Computed values

We ran r2SCAN on As2CaPd4 in P42/mnm and found that its ε1 at 633 nm is -6.8 and its Im(ε) at 633 nm is 15.
When Ca2Sn3 in Cmce is calculated with r2SCAN, the ε1 at 633 nm is -0.71 and the Im(ε) at 633 nm is 16.
We ran r2SCAN+rVV10 on La3GdO in Pm-3m and found that its ε1 at 633 nm is -11 and its Im(ε) at 633 nm is 17.
We ran r2SCAN on CrZn6 in Fm-3m and found that its ε1 at 633 nm is -3.3 and its Im(ε) at 633 nm is 31.
We ran r2SCAN on AsC2GaNb4 in P-6m2 and found that its ε1 at 633 nm is 4.3 and its Im(ε) at 633 nm is 21.
We ran r2SCAN on Sr2MgPd4Ge3 in P-4m2 and found that its ε1 at 633 nm is -8.1 and its Im(ε) at 633 nm is 10.
When Li5Pd6Sn in Cmmm is calculated with r2SCAN, the ε1 at 633 nm is -9.7 and the Im(ε) at 633 nm is 15.
When Fe2NiCuN in P4/mmm is calculated with r2SCAN, the ε1 at 633 nm is 5.0 and the Im(ε) at 633 nm is 15.
When AgGa3Y2 in P63/mmc is calculated with r2SCAN, the ε1 at 633 nm is -2.1 and the Im(ε) at 633 nm is 17.
When InPd2RuSc4 in R-3m is calculated with r2SCAN, the ε1 at 633 nm is 1.8 and the Im(ε) at 633 nm is 10.
When HoMg in Pm-3m is calculated with r2SCAN, the ε1 at 633 nm is -2.4 and the Im(ε) at 633 nm is 18.
We ran r2SCAN on AlFe2GaMn2Ni2 in P-4m2 and found that its ε1 at 633 nm is 0.76 and its Im(ε) at 633 nm is 20.
When Au3Ga3Sr in Pmmn is calculated with r2SCAN, the ε1 at 633 nm is -12 and the Im(ε) at 633 nm is 15.
We ran r2SCAN on AgGa2Mg in P4/mmm and found that its ε1 at 633 nm is -22 and its Im(ε) at 633 nm is 22.
We ran r2SCAN on LaO2PaPb in I4mm and found that its ε1 at 633 nm is 6.6 and its Im(ε) at 633 nm is 9.8.
We ran r2SCAN on CuHf6Sn2 in P-62m and found that its ε1 at 633 nm is 0.66 and its Im(ε) at 633 nm is 21.